Computed values

With DFT (r2SCAN), we obtain for a neutral Pt vacancy in PtCu2 (space group I4/mmm) (27-atom cell) an average DOS within approximately ±0.4 eV of the Fermi level of 0.426 states/eV per atom.
With DFT (r2SCAN), we obtain for a B substitutional on N in CaN$_2$ (space group I4/mmm) (1 in 16) an average DOS within approximately ±0.4 eV of the Fermi level of 0.442 states/eV per atom.
Calculations on a neutral Zr-site vacancy in ZrP (space group Fm$\bar{3}$m) (32-atom cell) with SCAN yield an average DOS within approximately ±0.4 eV of the Fermi level of 0.428 states/eV per atom.
With DFT (LDA), we obtain for Hf$_2$CN (space group R$\bar{3}$m) an average DOS within approximately ±0.4 eV of the Fermi level of 0.221 states/eV per atom.
With DFT-PBEsol, we obtain for SrCaRu2O6 (space group I-42m) an average DOS within approximately ±0.4 eV of the Fermi level of 0.591 states/eV per atom, a spin polarization ratio near the Fermi energy of -19.20 % and a highest spin magnetic moment among all atomic sites of 0.817 Bohr magnetons.
With DFT-PBEsol, we obtain for a neutral Ti-site vacancy in FeB-type TiSi (space group Pnma) (32-atom cell) an average DOS within approximately ±0.4 eV of the Fermi level of 0.483 states/eV per atom.
With PBEsol+D3(BJ), we obtain for GaAl$_3$Sr (space group I$\bar{4}$m2) an average DOS within approximately ±0.4 eV of the Fermi level of 0.265 states/eV per atom.
With PBE+D3(BJ), we obtain for an As substitutional on Se (site 4 of 4) in Pt$_2$TiS$_2$Se$_4$ (space group P3m1) (6.25% As) an average DOS within approximately ±0.4 eV of the Fermi level of 0.364 states/eV per atom.
Calculations on an As substitutional on Si (next to 2 Ni, 3 Si and 4 Ta) in NiTa$_3$Si$_4$ (space group Pm) (12.5% As) with DFT-PBEsol yield an average DOS within approximately ±0.4 eV of the Fermi level of 0.502 states/eV per atom.
Calculations on a Ge substitutional on C (site 1 of 4) in TiTa$_5$C$_6$ (space group Cmmm) (8.33% Ge) with DFT-PBEsol yield an average DOS within approximately ±0.4 eV of the Fermi level of 0.313 states/eV per atom.
With rev-vdW-DF2, we obtain for a neutral Ti-on-Hf antisite in HfZrTiN3 (space group Imm2) (30-atom cell) an average DOS within approximately ±0.4 eV of the Fermi level of 0.402 states/eV per atom.
Calculations on a Se substitutional on P in WC-type MoP (under -0.8% of biaxial strain in the (0001) plane, 25% Se) with DFT-PBEsol (remark: doubtful: the average over energy may be far from the value at the Fermi level itself, and can even change the other way) yield an average DOS within approximately ±0.4 eV of the Fermi level of 0.404 states/eV per atom.